amorphous WO$_3$ with 4.1 OH/nm² (model of the native oxide on W), reaction Mo(cht)(CO)3 → Mo(cht)(CO)2* + CO (Mo(cht)(CO)3 = tricarbonyl(cycloheptatriene)molybdenum), A = 1.46 nm² per cell by r2SCAN+rVV10 (remark: one patch of a glass that a learned potential made) → interatomic distance across the newly formed Mo–O bond in the relaxed product 2.20 Å